rhombohedral MoAgCl6 in R-3 was studied in PET-OMat-S (machine-learned potential), where its elastic constant C44 equals 4.87 GPa, its polycrystalline Poisson's ratio ν (Hill average) equals 0.325, its isotropic aggregate VP equals 2.497 km s⁻¹, its vt (polycrystal) equals 1.272 km s⁻¹ and its ΘD (elastic) equals 144.4 K.
Within PET-MAD-S 1.6 (machine-learned potential), Ca4ZnPb2 in R-3m is found to have an elastic constant C44 of 23.50 GPa, a polycrystalline Poisson's ratio ν (Hill average) of 0.196, an isotropic aggregate VP of 3.639 km s⁻¹, a vt (polycrystal) of 2.239 km s⁻¹ and a ΘD (elastic) of 233.7 K.
Within PET-OMat-S (machine-learned potential), tetragonal Co2AuSn in P4/mmm is found to have an elastic constant C44 of 88.37 GPa, a polycrystalline Poisson's ratio ν (Hill average) of 0.312, an isotropic aggregate VP of 4.287 km s⁻¹, a vt (polycrystal) of 2.241 km s⁻¹ and a ΘD (elastic) of 304.8 K.
tetragonal Sc3Ni2Zn in P4/mmm was studied in PET-OMat-S (machine-learned potential), where its elastic constant C44 equals 47.60 GPa, its polycrystalline Poisson's ratio ν (Hill average) equals 0.308, its isotropic aggregate VP equals 5.264 km s⁻¹, its vt (polycrystal) equals 2.774 km s⁻¹ and its ΘD (elastic) equals 360.6 K.